DFT results

Compound; Space group; System; Theory; Theoretical energy gap between occupied and unoccupied states [eV]; Total spin magnetic moment of the cell [μ_B]; Largest atomic spin magnetic moment [μ_B]
ferroelectric lithium metatantalate; R3c; substitutional Sc on the Ta site, 1-in-14 replacement; revM11; 6.016; 2; 0.532